Computed values

Formula  Symmetry  Case  Functional  Remark  Result
Ag2 Al5 Co1  P3̄m1, No. 164  -  vdW-DF-cx  -  density of states within about 0.2 eV of the Fermi level 0.452 states/eV per atom; spin polarisation near the Fermi level -3.88 %; largest spin moment on one atom 0.539 μB
ZrTaN2  P-6m2  -  GGA-PBEsol  -  density of states within about 0.2 eV of the Fermi level 0.352 states/eV per atom; mean Fermi velocity 4.631 10⁵ m/s
B2 TaW  -  -  DFT-LDA  -  density of states within about 0.2 eV of the Fermi level 0.629 states/eV per atom; mean Fermi velocity 7.703 10⁵ m/s; shear modulus (Hill average) 91.11 GPa; Young's modulus (Hill average) 246.6 GPa; energy relative to the Cmmm structure -34.73 meV/atom; Poisson's ratio (Hill average) 0.354
Mo1 S3 Se1 Sn1  P3m1, No. 156  -  GGA-PBE  -  density of states within about 0.2 eV of the Fermi level 0.292 states/eV per atom
Hf1 Ni2  Fd3̄m, No. 227  at the lattice parameters of HfZn₂  vdW-DF-cx  -  density of states within about 0.2 eV of the Fermi level 0.667 states/eV per atom; largest spin moment on one atom 0.000 μB
GaAlP2N4  Pmm2  -  r2SCAN+D3(BJ)  -  density of states within about 0.2 eV of the Fermi level 0.119 states/eV per atom
A15 Nb₃Pt  Pm3̄n, No. 223  +3% (111) biaxial strain, out-of-plane dimension fixed  GGA-PBEsol  -  density of states within about 0.2 eV of the Fermi level 1.278 states/eV per atom; energy relative to the unstrained cell 42.31 meV/atom; mean in-plane stress, positive in tension 12.68 GPa
Hf2TiMoSi4  Pmmm  at 9 GPa  SCAN  doubtful  density of states within about 0.2 eV of the Fermi level 0.484 states/eV per atom
AgCuPdSn  Pm  -  GGA-PBEsol  -  density of states within about 0.2 eV of the Fermi level 0.354 states/eV per atom
Co1 Fe1 Si4  R3̄m, No. 166  +2.4% (0001) biaxial strain  DFT-LDA  -  density of states within about 0.2 eV of the Fermi level 0.572 states/eV per atom
As1 Cu1 Zn1  F4̄3m, No. 216  +2% (001) biaxial strain  GGA-PBEsol  -  density of states within about 0.2 eV of the Fermi level 0.123 states/eV per atom; energy relative to the unstrained cell 1.310 meV/atom; mean in-plane stress, positive in tension 0.656 GPa
Nb1 O6 Sr2 Ti1  P4/mmm, No. 123  +1.5% (001) biaxial strain  WC  -  density of states within about 0.2 eV of the Fermi level 0.197 states/eV per atom
Fe1 Mn1 Ni3 Pd3  Amm2, No. 38  -  r²SCAN  -  density of states within about 0.2 eV of the Fermi level 0.517 states/eV per atom; spin polarisation near the Fermi level -50.64 %; largest spin moment on one atom 3.899 μB
ordered Sn₀.₅Ge₀.₅Pb₄  R3m, No. 160  -  r²SCAN  -  density of states within about 0.2 eV of the Fermi level 0.267 states/eV per atom
Ca1 Cd1 Sb2 Zn1  P3m1, No. 156  -1% (0001) biaxial strain  DFT-LDA  -  density of states within about 0.2 eV of the Fermi level 0.028 states/eV per atom
Al4 Co3 Rh1  Im3̄m, No. 229  -2.25% (110) biaxial strain, out-of-plane dimension fixed  GGA-PBEsol  -  density of states within about 0.2 eV of the Fermi level 0.376 states/eV per atom
Fe1 Pd2  P3̄m1, No. 164  -  GGA-PBE  -  density of states within about 0.2 eV of the Fermi level 0.787 states/eV per atom; mean Fermi velocity 4.292 10⁵ m/s; spin polarisation near the Fermi level -63.68 %; largest spin moment on one atom 3.104 μB
Se1 Te1 Zr1  -  sheet, uniaxial strain of -0.8% in the sheet plane, transverse to the shortest primitive vector  GGA-PBE  -  density of states within about 0.2 eV of the Fermi level 0.280 states/eV per atom
Ca1 Fe1 O6 Sr1 Ta1  F4̄3m, No. 216  -  DFT-LDA  -  density of states within about 0.2 eV of the Fermi level 0.334 states/eV per atom; spin polarisation near the Fermi level 2.50 %; largest spin moment on one atom 3.515 μB
TaSe2  -  sheet, +0.75% uniaxial strain along a shortest lattice vector  GGA-PBEsol  -  density of states within about 0.2 eV of the Fermi level 0.788 states/eV per atom; energy relative to the unstrained cell 0.544 meV/atom; uniaxial stress, positive in tension 0.671 N/m
Cu1 Nb2 Pt1  P4/mmm, No. 123  -  LDA (VWN)  -  density of states within about 0.2 eV of the Fermi level 1.109 states/eV per atom
CoCuAl2  R3m  +3% biaxial strain in the (10-10) plane  WC  -  density of states within about 0.2 eV of the Fermi level 0.815 states/eV per atom; mean Fermi velocity 2.992 10⁵ m/s; spin polarisation near the Fermi level -49.86 %; largest spin moment on one atom 1.149 μB
NbWS2Se2  P3m1  +2% biaxial strain in the (0001) plane  DFT-LDA  -  density of states within about 0.2 eV of the Fermi level 0.488 states/eV per atom
Mo1 Ni1 Ta1 W1  F4̄3m, No. 216  -  GGA-PBE  -  density of states within about 0.2 eV of the Fermi level 1.128 states/eV per atom; mean Fermi velocity 2.779 10⁵ m/s
B2 LaMg  Pm3̄m, No. 221  -  r²SCAN  -  density of states within about 0.2 eV of the Fermi level 1.015 states/eV per atom; mean Fermi velocity 3.472 10⁵ m/s; shear modulus (Hill average) 21.13 GPa; Young's modulus (Hill average) 52.70 GPa; elastic constant C11 46.38 GPa; elastic constant C12 28.90 GPa
Ag1 Ni2 Rh1  P3m1, No. 156  -  PW91  -  density of states within about 0.2 eV of the Fermi level 1.583 states/eV per atom; mean Fermi velocity 2.025 10⁵ m/s
Co1 Pd1 Si2  P2₁, No. 4  uniaxial ε_[100] = +2.4%, ε_⊥ = 0  r²SCAN  -  density of states within about 0.2 eV of the Fermi level 0.410 states/eV per atom; energy relative to the unstrained cell 5.354 meV/atom; uniaxial stress, positive in tension 5.498 GPa
B1 In1 Sb2  P4̄m2, No. 115  +3% (100) biaxial strain  PBEsol+SOC  -  density of states within about 0.2 eV of the Fermi level 0.266 states/eV per atom; mean Fermi velocity 5.359 10⁵ m/s
ordered MnS₀.₅Te₀.₅  P3m1, No. 156  -  GGA-PBEsol  doubtful  density of states within about 0.2 eV of the Fermi level 0.158 states/eV per atom
Co1 Ni2 Si6  Immm, No. 71  -  GGA-PBEsol  -  density of states within about 0.2 eV of the Fermi level 0.145 states/eV per atom
Co1 Ga5 Y1  P4/mmm, No. 123  pressurized to 6 GPa  GGA-PBE  -  density of states within about 0.2 eV of the Fermi level 0.263 states/eV per atom
Bi1 Ge2 Sb1 Se5  P3m1, No. 156  -  r²SCAN  -  density of states within about 0.2 eV of the Fermi level 0.094 states/eV per atom